Pd5Pb3 (Pbam) by PBE → density of states within about 0.4 eV of the Fermi level 0.477 states/eV per atom